First-principles data

1. Cs<sub>3</sub>Tl<sub>2</sub>I<sub>2</sub>Br<sub>5</sub> [I4/mmm, tetragonal]: r2SCAN+rVV10 R at λ = 450 nm 9 %, R at λ = 550 nm 13 %, R at λ = 633 nm 13 %, R at λ = 650 nm 12 %
2. SrPt<sub>6</sub>Ga<sub>4</sub> [P-6m2, hexagonal]: r2SCAN meta-GGA R at λ = 450 nm 54 %, R at λ = 550 nm 54 %, R at λ = 633 nm 56 %, R at λ = 650 nm 57 %
3. YPd2Al2 [I4/mmm]: r2SCAN meta-GGA R at λ = 450 nm 41 %, R at λ = 550 nm 71 %, R at λ = 633 nm 79 %, R at λ = 650 nm 80 %
4. CoNi<sub>3</sub> [I4/mmm, tetragonal]: r2SCAN meta-GGA R at λ = 450 nm 68 %, R at λ = 550 nm 66 %, R at λ = 633 nm 67 %, R at λ = 650 nm 67 %
5. ZrNiP [P-6m2, hexagonal]: r2SCAN meta-GGA R at λ = 450 nm 44 %, R at λ = 550 nm 42 %, R at λ = 633 nm 42 %, R at λ = 650 nm 42 %
6. PdCu3 [I4/mmm]: r2SCAN meta-GGA R at λ = 450 nm 55 %, R at λ = 550 nm 61 %, R at λ = 633 nm 65 %, R at λ = 650 nm 66 %
7. Ca<sub>4</sub>Pt<sub>3</sub>Au [Pmm2, orthorhombic]: r2SCAN meta-GGA R at λ = 450 nm 48 %, R at λ = 550 nm 47 %, R at λ = 633 nm 48 %, R at λ = 650 nm 47 %
8. YRu<sub>2</sub>Si<sub>2</sub> [I4/mmm, tetragonal]: r2SCAN meta-GGA R at λ = 450 nm 37 %, R at λ = 550 nm 46 %, R at λ = 633 nm 47 %, R at λ = 650 nm 46 %
9. SrAg<sub>4</sub>In<sub>2</sub>Al [R-3m, rhombohedral]: r2SCAN meta-GGA R at λ = 450 nm 68 %, R at λ = 550 nm 65 %, R at λ = 633 nm 68 %, R at λ = 650 nm 69 %
10. ScNiZn<sub>4</sub> [Pmma, orthorhombic]: r2SCAN meta-GGA R at λ = 450 nm 57 %, R at λ = 550 nm 53 %, R at λ = 633 nm 57 %, R at λ = 650 nm 59 %
11. CaMgZnAl [F-43m]: r2SCAN meta-GGA R at λ = 450 nm 55 %, R at λ = 550 nm 73 %, R at λ = 633 nm 73 %, R at λ = 650 nm 73 %
12. Au<sub>3</sub>Ge<sub>4</sub> [C2/m, monoclinic]: r2SCAN meta-GGA R at λ = 450 nm 68 %, R at λ = 550 nm 70 %, R at λ = 633 nm 71 %, R at λ = 650 nm 71 %